First-principles data

According to DFT (PBE), the lithium ruthenium rhodium silicide Li5RuRhSi3 (space group #119) has a magnetization M of 0.00 μB per atom.
At the r²SCAN+rVV10 level, anti-CdI2-type Ti2O shows a solar absorptance of a flat surface of 46 %, a plasmonic quality factor −ε_1/ε_2 at 633 nm of 0.00, a spectral reflectance at 633 nm of 53 %, a reflectance difference between polarizations at 633 nm of 5 points and a visible light transmittance of a film 10 nm thick of 27 %.
According to optB86b-vdW, Sr2CuO2Br (space group R-3m) has a magnetization M of 0.00 μB per atom.
According to r2SCAN meta-GGA, ZnInGaSe4 (space group R3m) has a crystal density of 5.33 g cm⁻³, a decomposition energy (negative if stable) of 87 meV atom⁻¹, an atomization energy per atom of 3.08 eV atom⁻¹ and a DOS at E_F of 0.01 per eV per atom.
According to r2SCAN meta-GGA, the lanthanum nickel rhodium silicide LaNi2Rh2Si (space group #65) has a magnetization M of 0.00 μB per atom.
According to r2SCAN meta-GGA, LaSbSiO6 (space group #149) has a crystal density of 5.61 g cm⁻³, a decomposition energy (negative if stable) of 35 meV atom⁻¹ and an atomization energy per atom of 5.82 eV atom⁻¹.
According to r2SCAN meta-GGA, Li2PdAl intermetallic (space group #216) has a spectral width of the hyperbolic region of 0.00 eV, a C*_ab of 11, a L* of 93, a colour coordinate a* of -3, a b* of 11 and a minimum plasma frequency over polarization directions of 7.63 eV.
According to the Wannier-Mott model (on r²SCAN's masses and permittivity), the cesium copper cadmium selenide CsCuCd2Se3 (space group #40) (remark: by the Wannier-Mott model) has a calculated exciton binding energy included in the optical gap of 0.01 eV.
At the r²SCAN+rVV10 level, SbOBr (space group #57) shows an average volume per atom of 23.6 Å3/atom.
At the r²SCAN+rVV10 level, the scandium copper arsenide ScCuAs2 (space group #129) shows an average volume per atom of 16.7 Å3/atom.
According to DFT (PBEsol), the scandium hydride Sc2H3 (space group #115) has a square-wire resistivity ρ (w = 8 nm, T = 300 K) of 43.7 μΩ cm and a weight resistivity due to phonon scattering (T = 300 K) of 76.6 μΩ cm g/cm³.
According to r2SCAN meta-GGA, the praseodymium cobalt scandium oxide Pr2CoScO6 (space group #14) has a static dielectric constant of 20.1.
At the r²SCAN, of the electrons alone, at long wavelengths level, the bismuth gallium selenide BiGa2Se4 (space group #126) shows a double refraction of 0.066 and a RI of 2.829.
According to HSE06 hybrid DFT, CdHTeF (space group #173) has a calculated lowest direct bandgap of 2.12 eV.
According to r2SCAN meta-GGA, the cesium strontium bismuth oxide CsSrBiO3 (space group #186) has a calculated lowest direct bandgap of 4.07 eV.
At the r2SCAN meta-GGA level, Lu2RuZn (space group P4/mmm) shows a magnetization M of 0.00 μB per atom.
At the r2SCAN meta-GGA level, LaNiPt4 intermetallic (space group #187) shows an average volume per atom of 17.8 Å3/atom.
According to r2SCAN meta-GGA, the sodium niobium nitride NaNbN2 (space group #8) has an average volume per atom of 12.1 Å3/atom.
According to r2SCAN meta-GGA, ThCr2Si2-type SrPd2Sb2 (space group I4/mmm) has a crystal density of 7.59 g cm⁻³, a decomposition energy (negative if stable) of 12 meV atom⁻¹, an atomization energy per atom of 3.83 eV atom⁻¹ and a DOS at E_F of 0.36 per eV per atom.
According to an optimally tuned hybrid with spin-orbit coupling, Li2CaTeI2 (space group #139) has a calculated energy band gap of 3.78 eV.
At the r²SCAN, of the electrons alone, at long wavelengths level, SI2 (space group P42nm) shows a RI of 2.851 and a double refraction of 0.288.
At the RPBE against the same structure level, the sodium zinc phosphide NaZnP (space group #129) (compare: structure) shows an E − E_ref (RPBE, ref: lower-energy structure in the trial report) of 30 meV atom⁻¹.
At the r²SCAN+rVV10 level, LiBaBi (space group P63/mmc) shows an average volume per atom of 33.0 Å3/atom.
At the r²SCAN+rVV10 level, SiO(SO4) (space group #15) shows a magnetization M of 0.00 μB per atom.
According to HSE06 hybrid DFT, the sodium lithium aluminum hydride Na2LiAlH6 (space group #225) has a calculated energy band gap of 3.79 eV.
According to r²SCAN+rVV10, KNa2BP2 (space group #12) has a calculated energy band gap of 2.05 eV.
At the r2SCAN meta-GGA level, ZrSi2-type LuGe2 shows a spectral width of the hyperbolic region of 0.00 eV, a C*_ab of 6, a L* of 78, a colour coordinate a* of 4, a b* of 4 and a minimum plasma frequency over polarization directions of 3.95 eV.
At the DFT (PBEsol) level, 2H-NbS2 (space group P63/mmc) shows an average volume per atom of 18.5 Å3/atom.
According to r²SCAN, from the optical spectrum, the calcium molybdenum nitride Ca2Mo3N7 (space group #113) (wavelength: 555, thickness: 200) has a free-carrier plasma frequency ω_p of 1.75 eV.
At the r2SCAN meta-GGA level, Ta2CrRu (space group Fm-3m) shows a crystal density of 14.10 g cm⁻³, a decomposition energy (negative if stable) of 20 meV atom⁻¹, an atomization energy per atom of 6.69 eV atom⁻¹ and a DOS at E_F of 0.28 per eV per atom.
According to DFT (PBEsol), the cesium scandium bismuth telluride CsSc3Bi2Te2 (space group #156) has an average volume per atom of 30.2 Å3/atom.
According to r²SCAN+rVV10, LiSn intermetallic (space group #123) has a crystal density of 5.10 g cm⁻³, a decomposition energy (negative if stable) of -21 meV atom⁻¹, an atomization energy per atom of 2.89 eV atom⁻¹ and a DOS at E_F of 0.30 per eV per atom.